Simulation summary

amorphous In-Ga-Zn oxide (In:Ga:Zn = 5:1:3), In atom (with a share of the trapped electrons; neighbours O at 2.17, 2.20, 2.34, 2.41 and 2.56 Å; nearest metal In at 3.03 Å; 1.94 Å from the defect) at an O vacancy (charge 0; the missing O was bonded to 2 In, 1 Ga and 1 Zn; nearest metals In at 1.7 Å, In at 1.9 Å, Zn at 2.6 Å, Ga at 3.2 Å and Ga at 3.3 Å) by HSE06 on r²SCAN geometries (remark: such values missed their lab check, which had only other elements; a learned potential made the glass) -> C_Q(¹¹⁵In) -202 MHz, EFG asymmetry parameter η 0.66
low-cristobalite SiO2(101) (single-silanol coverage: 4.9 nm⁻²), band of the O-H stretch of OH bonded to Ta (3 modes per cell) at the reacting site before the step Ta-O-H* + HfCl4 → Ta-O-HfCl3* + HCl (earlier: TaCl5 binds at O-H and loses Cl as HCl, then H2O replaces the grafted group's Cl with OH, releasing HCl (four times)), 1.6 nm² cell by rev-vdW-DF2 (remark: not checked against measurements) -> I_IR per cell (E ⊥ surface) 83 km/mol
Ba-substituted Pbca HfO2 (antipolar orthorhombic), Ba/(all cations) = 6.25%, compensating O vacancy site fraction = 3.12%, clamped to the polar phase's (001) plane at 0% biaxial strain, in its own lowest orientation, one quasi-random Hf30Ba2O62 cell by HSE06 on r²SCAN+rVV10 geometries (remark: not checked against measurements) -> calculated energy gap (counting any defect levels) 5.74 eV
(111) face of bare silver, ordered monolayer of the alkyne C10H18 (R-C≡CH → RCC* + ½ H2, R = octyl), 4.63 molecules per nm², 1 per cell by rev-vdW-DF2 (remark: not checked against measurements) -> ΔE_rxn per molecule (vs uncoated surface + gas, negative if favourable) -0.67 eV, reaction energy per unit area relative to the uncoated surface and gas-phase molecules (negative = favorable) -3.1 eV/nm², work function of the bare surface 4.77 eV